{"compound": "Al1 In1 O6 Sn1 Sr1", "space_group": "R3", "method": "r2SCAN", "crystallographic density Dx [g/cm³]": 5.111, "avg. NN distance rNN [Å]": 2.035, "length of lattice vector a [Å]": 5.312, "unit cell dimension c [Å]": 17.71, "mean bond length at the In site for 6-fold coordination [Å]": 2.186, "mean bond length at the Al site for 6-fold coordination [Å]": 1.956}
{"compound": "titanium dioxide", "space_group": "Pmmn", "method": "PBEsol", "crystallographic density Dx [g/cm³]": 3.800, "avg. NN distance rNN [Å]": 1.860, "length of lattice vector a [Å]": 2.999, "lattice parameter b [Å]": 3.714, "measured": "TiO2 (tetragonal): density = 4.25 g/cm³ (theoretical (fully dense))"}
{"compound": "CaAgCl3", "space_group": "P-31m", "method": "r2SCAN", "crystallographic density Dx [g/cm³]": 3.182, "avg. NN distance rNN [Å]": 2.562, "length of lattice vector a [Å]": 7.135, "unit cell dimension c [Å]": 6.020, "average of the 6 shortest interatomic distances from the Ca site [Å]": 2.745}
{"compound": "Al3 Bi2 P1", "space_group": "P3m1", "method": "r2SCAN", "crystallographic density Dx [g/cm³]": 5.250, "avg. NN distance rNN [Å]": 2.558, "length of lattice vector a [Å]": 4.282, "unit cell dimension c [Å]": 10.55, "average of the 4 shortest interatomic distances from the Bi site [Å]": 2.694}
{"compound": "potassium nitrite", "space_group": "Amm2", "method": "r2SCAN", "crystallographic density Dx [g/cm³]": 2.267, "avg. NN distance rNN [Å]": 1.656, "length of lattice vector a [Å]": 3.379, "lattice parameter b [Å]": 6.450, "unit cell dimension c [Å]": 5.721, "average of the 10 shortest interatomic distances from the K site [Å]": 2.976, "measured": "KNO2 (phase not stated): density = 1.92 g/cm³ (298 K)"}
{"compound": "Cu1 Ga1 Ni2", "space_group": "I4/mmm", "method": "r2SCAN", "crystallographic density Dx [g/cm³]": 9.196, "avg. NN distance rNN [Å]": 2.475, "length of lattice vector a [Å]": 3.729, "unit cell dimension c [Å]": 6.510, "average of the 12 shortest interatomic distances from the Ga site [Å]": 2.529}
{"compound": "As1 In4 N2 P1", "space_group": "R3m", "method": "r2SCAN", "crystallographic density Dx [g/cm³]": 5.883, "avg. NN distance rNN [Å]": 2.285, "length of lattice vector a [Å]": 3.862, "unit cell dimension c [Å]": 38.89, "average distance from the In site to its first coordination shell [Å]": 2.270}
{"compound": "Ag3 O4 Sb1", "space_group": "R3c", "method": "r2SCAN", "crystallographic density Dx [g/cm³]": 6.859, "avg. NN distance rNN [Å]": 2.048, "length of lattice vector a [Å]": 8.857, "unit cell dimension c [Å]": 10.89, "average of the 4 shortest interatomic distances from the Sb site [Å]": 1.897}